First-principles data

formula, space group, theory, result
Sc₆GeSi₂Se₃, C2/m, r²SCAN, 3d-projected local density of states at the Fermi level per eV per scandium atom 0.21; 4s-projected local density of states at the Fermi level per eV per germanium atom 0.001; 4p-projected local density of states at the Fermi level per eV per germanium atom 0.17; 3p-projected local density of states at the Fermi level per eV per silicon atom 0.16; 4p-projected local density of states at the Fermi level per eV per selenium atom 0.046
Ti₅Fe₄Pd, P4/mmm, r²SCAN, 3d-projected local density of states at the Fermi level per eV per titanium atom 0.49; 3d-projected local density of states at the Fermi level per eV per iron atom 0.66; 4d-projected local density of states at the Fermi level per eV per palladium atom 0.33
CuZn₂GeSe₄, I4̄2m, r²SCAN, 3d-projected local density of states at the Fermi level per eV per copper atom 0.31; 3d-projected local density of states at the Fermi level per eV per zinc atom 0.013; 4s-projected local density of states at the Fermi level per eV per germanium atom 0.79; 4p-projected local density of states at the Fermi level per eV per germanium atom 0.053; 4p-projected local density of states at the Fermi level per eV per selenium atom 0.57
La₄As₃Se, P2/c, r2SCAN+rVV10, 5d-projected local density of states at the Fermi level per eV per lanthanum atom 0.41; 4f-projected local density of states at the Fermi level per eV per lanthanum atom 0.058; 4s-projected local density of states at the Fermi level per eV per arsenic atom 0.001; 4p-projected local density of states at the Fermi level per eV per arsenic atom 0.064; 4p-projected local density of states at the Fermi level per eV per selenium atom 0.042
Rh6PdPt, P4/mmm, r²SCAN, 4d-projected local density of states at the Fermi level per eV per rhodium atom 1.69; 4d-projected local density of states at the Fermi level per eV per palladium atom 1.11; 5d-projected local density of states at the Fermi level per eV per platinum atom 1.22
Sc₅Ir₄Sn, P4/mmm, r²SCAN, 3d-projected local density of states at the Fermi level per eV per scandium atom 0.21; 5d-projected local density of states at the Fermi level per eV per iridium atom 0.11; 5s-projected local density of states at the Fermi level per eV per tin atom 0.037; 5p-projected local density of states at the Fermi level per eV per tin atom 0.23
Zr₆NbPd₅, Immm, r²SCAN, 4d-projected local density of states at the Fermi level per eV per zirconium atom 1.24; 4d-projected local density of states at the Fermi level per eV per niobium atom 0.58; 4d-projected local density of states at the Fermi level per eV per palladium atom 0.36
YPt₂Al₉, I4₁/amd, r²SCAN, 4d-projected local density of states at the Fermi level per eV per yttrium atom 0.75; 5d-projected local density of states at the Fermi level per eV per platinum atom 0.14; 3p-projected local density of states at the Fermi level per eV per aluminum atom 0.21
Hf₂Rh₃Al, P3̄m1, r²SCAN, 5d-projected local density of states at the Fermi level per eV per hafnium atom 0.45; 4d-projected local density of states at the Fermi level per eV per rhodium atom 0.51; 3p-projected local density of states at the Fermi level per eV per aluminum atom 0.28
Zr₄In₂BN, P3̄m1, r²SCAN, 4d-projected local density of states at the Fermi level per eV per zirconium atom 0.59; 5s-projected local density of states at the Fermi level per eV per indium atom 0.030; 5p-projected local density of states at the Fermi level per eV per indium atom 0.17; 2p-projected local density of states at the Fermi level per eV per boron atom 0.12; 2p-projected local density of states at the Fermi level per eV per nitrogen atom 0.029
Cs₂KPa₂O₇, I4/mmm, r²SCAN, 6d-projected local density of states at the Fermi level per eV per protactinium atom 0.025; 5f-projected local density of states at the Fermi level per eV per protactinium atom 0.32; 2p-projected local density of states at the Fermi level per eV per oxygen atom 0.56
YAu₂Ga₂, I4/mmm, r²SCAN, 4d-projected local density of states at the Fermi level per eV per yttrium atom 0.66; 5d-projected local density of states at the Fermi level per eV per gold atom 0.10; 4s-projected local density of states at the Fermi level per eV per gallium atom 0.042; 4p-projected local density of states at the Fermi level per eV per gallium atom 0.46
La₂MgNiBi, P4/mmm, r2SCAN+rVV10, 5d-projected local density of states at the Fermi level per eV per lanthanum atom 0.76; 4f-projected local density of states at the Fermi level per eV per lanthanum atom 0.094; 3d-projected local density of states at the Fermi level per eV per nickel atom 0.13; 6s-projected local density of states at the Fermi level per eV per bismuth atom 0.006; 6p-projected local density of states at the Fermi level per eV per bismuth atom 0.10
Gd₃Ni₂Rh₂Si₄, Immm, r²SCAN, 5d-projected local density of states at the Fermi level per eV per gadolinium atom 0.62; 4f-projected local density of states at the Fermi level per eV per gadolinium atom 0.026; 3d-projected local density of states at the Fermi level per eV per nickel atom 0.43; 4d-projected local density of states at the Fermi level per eV per rhodium atom 0.23; 3p-projected local density of states at the Fermi level per eV per silicon atom 0.30
BaAgAuZn, R3m, r²SCAN, 5d-projected local density of states at the Fermi level per eV per barium atom 0.67; 4d-projected local density of states at the Fermi level per eV per silver atom 0.033; 5d-projected local density of states at the Fermi level per eV per gold atom 0.055; 3d-projected local density of states at the Fermi level per eV per zinc atom 0.006
Y₂Ir₄CuSi₃, P4̄m2, r²SCAN, 4d-projected local density of states at the Fermi level per eV per yttrium atom 0.70; 5d-projected local density of states at the Fermi level per eV per iridium atom 0.41; 3d-projected local density of states at the Fermi level per eV per copper atom 0.20; 3p-projected local density of states at the Fermi level per eV per silicon atom 0.42
TaFeCoZn, F-43m, r²SCAN, 5d-projected local density of states at the Fermi level per eV per tantalum atom 0.23; 3d-projected local density of states at the Fermi level per eV per iron atom 0.76; 3d-projected local density of states at the Fermi level per eV per cobalt atom 0.38; 3d-projected local density of states at the Fermi level per eV per zinc atom 0.017
Sm₂Mn₂Fe₁₅, R3̄m, r²SCAN, 5d-projected local density of states at the Fermi level per eV per samarium atom 0.51; 3d-projected local density of states at the Fermi level per eV per manganese atom 0.73; 3d-projected local density of states at the Fermi level per eV per iron atom 0.68
Mo₂Ni₃Ir₄, C2/m, r²SCAN, 4d-projected local density of states at the Fermi level per eV per molybdenum atom 0.67; 3d-projected local density of states at the Fermi level per eV per nickel atom 1.11; 5d-projected local density of states at the Fermi level per eV per iridium atom 0.84
ReAl₆, Cmcm, r²SCAN, 5d-projected local density of states at the Fermi level per eV per rhenium atom 0.34; 3p-projected local density of states at the Fermi level per eV per aluminum atom 0.13
La₂RuIn, Cmcm, r²SCAN, 5d-projected local density of states at the Fermi level per eV per lanthanum atom 0.87; 4f-projected local density of states at the Fermi level per eV per lanthanum atom 0.092; 4d-projected local density of states at the Fermi level per eV per ruthenium atom 0.45; 5s-projected local density of states at the Fermi level per eV per indium atom 0.063; 5p-projected local density of states at the Fermi level per eV per indium atom 0.83
Hg2InSe, C2/m, r2SCAN+rVV10, 5d-projected local density of states at the Fermi level per eV per mercury atom 0.00; 5s-projected local density of states at the Fermi level per eV per indium atom 0.001; 5p-projected local density of states at the Fermi level per eV per indium atom 0.005; 4p-projected local density of states at the Fermi level per eV per selenium atom 0.006
In₃SnSe₄, I4/mmm, r2SCAN+rVV10, 5s-projected local density of states at the Fermi level per eV per indium atom 0.42; 5p-projected local density of states at the Fermi level per eV per indium atom 0.13; 5s-projected local density of states at the Fermi level per eV per tin atom 0.042; 5p-projected local density of states at the Fermi level per eV per tin atom 0.17; 4p-projected local density of states at the Fermi level per eV per selenium atom 0.31
Hf₂RhPt₅, Pbam, r²SCAN, 5d-projected local density of states at the Fermi level per eV per hafnium atom 0.082; 4d-projected local density of states at the Fermi level per eV per rhodium atom 0.89; 5d-projected local density of states at the Fermi level per eV per platinum atom 0.45